## Ca₃Ga₃Al₂(010) slab [Cmcm], terminated by 2 Ca over 2 Ga
r2SCAN results
work function φ: 2.9 eV

## La₃HfBi₅(0001) slab [P6₃/mcm], terminated by La₃Bi₃ over HfBi₂
r2SCAN+rVV10 results
work function φ: 3.5 eV

## YSc₂InO(101) slab [P4/mmm], terminated by half a layer of ScInO over YSc
r2SCAN results
work function φ: 3.6 eV

## SrMgAu2Ga [I-4m2], (001) surface, ending in Au over MgGa
r2SCAN results
work function φ: 4.4 eV

## ScTi₃N₄(110) slab [Cmmm], terminated by half a layer of ScTi over 2 N
r2SCAN results
work function φ: 3.6 eV

## Y4C3 [I-43d], (110) surface, ending in half a plane of Y over Y
r2SCAN results
work function φ: 2.9 eV

## CaIrO₃ (calcium iridate) [Cmcm], (100) facet, terminated by CaIrO₃ over CaIrO₃
r2SCAN results
work function φ: 4.0 eV

## W2C [Pbcn], (001) surface, ending in C over W
r2SCAN results
work function φ: 5.8 eV
lab value: W2C (phase not stated): work function 4.58 eV (Richardson constant 190 A/cm2K2)

## Sr2Ir [Fm-3m], (110) surface, ending in Sr2Ir over Sr2Ir
r2SCAN results
work function φ: 2.8 eV

## HfCo6Ge6 [P6/mmm], (10-11) surface, ending in half a plane of Hf over Ge
r2SCAN results
work function φ: 4.3 eV

## PrCuIn(11-21) slab [P-62m], terminated by half a layer of CuIn over Pr
r2SCAN results
work function φ: 3.6 eV

## LaV₂Al₂₀(111) slab [Fd-3m], terminated by La over 3 Al
r2SCAN results
work function φ: 3.5 eV